First-principles data

Au2Se2Te, sheet by DFT-PBEsol (remark: doubtful) -> work function 4.76 eV
TiPtS2Te2, 2D sheet by DFT (r2SCAN) (remark: doubtful) -> work function 4.54 eV
tantalum(IV) oxide, 2D sheet by PBE+U -> work function 6.84 eV
WTeO6, 2D sheet by DFT-PBE (remark: doubtful) -> work function 9.01 eV
TaSnS3Se, 2D sheet by DFT (LDA) -> work function 5.50 eV
NbSnSe4, 2D sheet by DFT-PBEsol -> work function 5.36 eV
ordered ZrSe1.5Te0.5, 2D sheet, lattice parameters set to W2Se3Te values by DFT-PBEsol (remark: doubtful) -> work function 4.90 eV
PTeAsSe2, 2D sheet, +6% in-plane uniaxial strain perpendicular to the shortest lattice vector by revPBE+D3(BJ) (remark: doubtful) -> work function 4.52 eV
GeGa2Te4, sheet, on the lattice of GeSb2Te4 by DFT-PBE (remark: doubtful) -> work function 5.09 eV
HfTiSe2Te2, sheet by DFT (LDA) (remark: doubtful) -> work function 5.18 eV
Nb5S8, 2D sheet by DFT (r2SCAN) -> work function 6.13 eV
Hf3VSe8, 2D sheet by DFT-PBE (remark: doubtful) -> work function 5.18 eV
MgFeClBr3, 2D sheet, +4% in-plane uniaxial strain perpendicular to the shortest lattice vector by DFT-PBEsol -> work function 5.24 eV
ordered TiS0.5Se1.5, 2D sheet, +1.5% in-plane uniaxial strain perpendicular to the shortest lattice vector by DFT (LDA) -> work function 5.62 eV
GeBi2S4, 2D sheet by DFT (LDA) (remark: doubtful) -> work function 6.12 eV
niobium disulphide, 2D sheet by DFT (r2SCAN) -> work function 5.41 eV